Computed values

Within HSE06, tetragonal ScAgSiSe4 (I-4) is found to have a theoretical smallest valence-to-conduction band gap at the same k-point of 2.720 eV and a hole effective mass m_h* harmonically averaged over directions of 1.647 m0.
Within HSE06, BaLuO6Br (P312) (at 6 GPa) is found to have a theoretical smallest valence-to-conduction band gap at the same k-point of 3.026 eV.
Experiment gives unstrained Ga2O3 (β, C2/m) a smallest direct gap of 4.9 eV (ARPES). β-gallia (C2/m) (under biaxial strain of +1.5% in the (010) plane) was studied in r2SCAN, where its theoretical smallest valence-to-conduction band gap at the same k-point equals 2.902 eV.
orthorhombic AuC2N3 (Cmcm) was studied in r²SCAN+rVV10, where its theoretical smallest valence-to-conduction band gap at the same k-point equals 2.403 eV.